Li2ZnSnS2Se2 (space group C2) was studied in LDA, where its hole mass (harmonic mean over directions) equals 0.520 m_e.
6H-SiC ((11-20) plane strained biaxially by +3%, remaining dimensions unchanged) was studied in PBEsol, where its lowest optical phonon at the zone centre (negative if imaginary) equals 136.3 cm⁻¹, its mean electronic relative permittivity equals 7.374 and its long-wavelength refractive index (mean over directions) equals 2.716. Experiment gives unstrained SiC (6H, P63mc) an electronic permittivity of 6.52 and a refractive index of 2.7.
MoN (molybdenum nitride) (space group P6_3/mmc, #194) (uniaxial strain ε = +1% along [0001]) was studied in vdW-DF3-opt1 (remark: without LO-TO splitting), where its top optical phonon equals 593 cm⁻¹.
La7Al intermetallic (space group Fm-3m, #225) was studied in HSE06 (remark: doubtful: it includes the strain energy of another functional's geometry), where its energy of formation equals -0.03 eV per atom.
Ca2Mg2Au4AlGa (space group C222) (-1.5% biaxial strain in the (010) plane) was studied in PET-OMat-S (machine-learned potential) (remark: without LO-TO splitting), where its top optical phonon equals 305 cm⁻¹.
CaZnIn (space group C2/m) was studied in WC, where its energy of formation equals -0.40 eV per atom.
Li2CsCl3 (lithium cesium chloride) (space group Immm, #71) (in the Li2TlCl3 lattice) was studied in BEEF-vdW (remark: doubtful: the result may have an error that comes from the set-up or the analysis), where its lowest optical phonon at the zone centre (negative if imaginary) equals -349.6 cm⁻¹.
Within r2SCAN, BaSi2 (barium silicide) (space group I4_1/amd, #141) (remark: doubtful) is found to have a Drude plasma energy (mean over directions) of 2.783 eV, a Drude plasma energy (in the basal plane) of 2.959 eV and a Drude plasma energy (along c) of 2.392 eV.
Hg2Al intermetallic (space group P6_3mc, #186) was studied in r2SCAN, where its lowest optical phonon at the zone centre (negative if imaginary) equals 45.15 cm⁻¹.
Ti2Pd2GeSi (space group R3m, #160) was studied in r2SCAN, where its density equals 6.687 g/cm³, its mean distance to the nearest neighbour equals 2.526 Å, its lattice constant a equals 4.156 Å, its lattice constant c equals 20.38 Å and its mean distance from the Pd site to its 8 nearest neighbours equals 2.546 Å.
In7P3AsSb3 (space group R3m) was studied in PET-MAD-S 1.6+D3(BJ) (machine-learned potential) (remark: without LO-TO splitting), where its top optical phonon equals 328 cm⁻¹.
Sc2Pt2BiSb (space group P-4m2) was studied in PET-OMAD-S (machine-learned potential), where its shear modulus (Hill average) equals 51.56 GPa, its Young's modulus (Hill average) equals 134.1 GPa, its highest zone-centre vibration of the computed cell equals 241.9 cm⁻¹, its energy of mixing from ScPtSb and ScPtBi in the F-43m structure equals 1.570 meV/atom, its Poisson's ratio (Hill average) equals 0.300 and its longitudinal speed of sound in a polycrystal equals 4.170 km/s.